Calculated properties

When ordered Sn0.1875Si0.1875Ge0.625 (Imm2) is calculated with PBE, the ρ is 4.772 g/cc, the ⟨d_NN⟩ is 2.475 Å, the unit-cell parameter a is 8.308 Å, the lattice parameter b is 8.312 Å, the unit-cell parameter c is 11.76 Å and the mean interatomic distance between tin and its 4 nearest neighbouring atoms is 2.633 Å.
We ran PBE on ordered MgSe0.5S0.5 (P4/mmm) and found that its ρ is 3.415 g/cc, its ⟨d_NN⟩ is 2.685 Å, its mean interatomic distance between sulfur and its 6 nearest neighbouring atoms is 2.687 Å and its mean interatomic distance between selenium and its 6 nearest neighbouring atoms is 2.687 Å.
When NSSe2Tl3 (Cm) is calculated with PBE, the ρ is 7.064 g/cc, the ⟨d_NN⟩ is 2.356 Å, the unit-cell parameter a is 7.680 Å, the lattice parameter b is 9.689 Å, the unit-cell parameter c is 6.013 Å and the angle β between the conventional lattice vectors a and c is 120.8 degrees.
We ran PBEsol on Ni3O4Zn (Pm-3m) (remark: not the ground state) and found that its ρ is 7.092 g/cc, its ⟨d_NN⟩ is 2.075 Å, its unit-cell parameter a is 4.151 Å, its mean interatomic distance between nickel and its 6 nearest neighbouring atoms is 2.075 Å and its mean interatomic distance between zinc and its 6 nearest neighbouring atoms is 2.075 Å.